Simulation summary

[HSE12] V2WFe [Fm-3m], (110) surface, 4.2 Å film (remark: doubtful: it includes the strain energy of another functional's geometry): γ_surf = 3.33 J m⁻²
[AM05] Sc2RuCo [Fm-3m], (110) facet, 11.0 Å thick film (remark: doubtful: it includes the strain energy of another functional's geometry): γ_surf = 2.19 J m⁻²
[r²SCAN+SOC] SrLa2S2F4 [I4/mmm], (100) facet, 6.0 Å thick film: γ_surf = 0.97 J m⁻²
[HSE06] Cs2RbNbOF5 [I4mm], (100) facet, 13.3 Å thick film (remark: doubtful: it includes the strain energy of another functional's geometry): γ_surf = 0.23 J m⁻²
[r2SCAN] Na4GaI5 [C2/m], (110) surface, 8.6 Å film: γ_surf = 0.23 J m⁻²
[MACE-MPA-0 (machine-learned potential)] Ba2Ag [I4/mmm], (110) surface, 11.5 Å film: γ_surf = 0.30 J m⁻²
[LDA] ZnSe [P42/mnm], (100) facet, 10.3 Å thick film (remark: doubtful: it includes the strain energy of another functional's geometry): γ_surf = 0.40 J m⁻²; vs experiment: ZnSe (F-43m): surface energy 0.6 J/m² ((110) face, fracture energy, fracture experiments)
[r²SCAN+rVV10] Sc2NiCu6 [C2/m], (001) facet, 11.2 Å thick film: γ_surf = 1.66 J m⁻²
[HSE06] Au5In2 [C2/c], (001) facet, 15.0 Å thick film (remark: doubtful: it includes the strain energy of another functional's geometry): γ_surf = 0.87 J m⁻²
[LDA] MgRh2Ni [I-4m2], (100) facet, 7.5 Å thick film (remark: doubtful: it includes the strain energy of another functional's geometry): γ_surf = 2.09 J m⁻²
[HSE06] Hf3Au5 [P4/mmm], (110) facet, 7.4 Å thick film (remark: doubtful: it includes the strain energy of another functional's geometry): γ_surf = 1.37 J m⁻²
[PBEsol] ScNiCu [I4mm], (110) surface, 6.8 Å film: γ_surf = 1.40 J m⁻²
[r²SCAN+SOC] WPd3 [Pmmn], (100) facet, 4.5 Å thick film (remark: doubtful: it includes the strain energy of another functional's geometry): γ_surf = 1.88 J m⁻²
[r2SCAN] Fe3Ni [R-3m], (0001) surface, 6.5 Å film: γ_surf = 2.66 J m⁻²
[PET-OMat-S (machine-learned potential)] Pd8Si2P [C2/m], (110) surface, 7.7 Å film: γ_surf = 1.34 J m⁻²
[PBEsol] Tl2TiO3 [Pnma], (100) facet, 12.6 Å thick film: γ_surf = 0.29 J m⁻²